DFT results

| crystal | system | functional | remark | result |
|---|---|---|---|---|
| reaction Ir(cod)* + O* → Ir(cyclo[CCH2CH2CHCHCH2CH2CH])* + OH* on Ir(111) | cod: 1,5-cyclooctadiene | harmonic transition-state theory on r2SCAN+rVV10//rev-vdW-DF2 | the same calculation in rev-vdW-DF2 missed its lab check on barriers | log10 of the forward rate coefficient in s⁻¹ per surface site at 200 °C, for unit coverages of the reactants -1.2; log10 of the forward rate coefficient in s⁻¹ per surface site at 300 °C, for unit coverages of the reactants 1.3; log10 of the forward rate coefficient in s⁻¹ per surface site at 400 °C, for unit coverages of the reactants 3.1; log10(k_rev/s⁻¹) at 300 °C, per site at unit coverages 1.6 |
| MoH(CO)* → Mo(CO)* + H* on Mo(110) | - | harmonic transition-state theory on optB88-vdW//rev-vdW-DF2 | the same calculation in rev-vdW-DF2 missed its lab check on barriers | log10(k1/s⁻¹), forward step, T = 200 °C 8.7; log10(k1/s⁻¹), forward step, T = 300 °C 9.5; log10(k1/s⁻¹), forward step, T = 400 °C 10.1; log10(k_rev/s⁻¹) at 300 °C, per site at unit coverages 11.0 |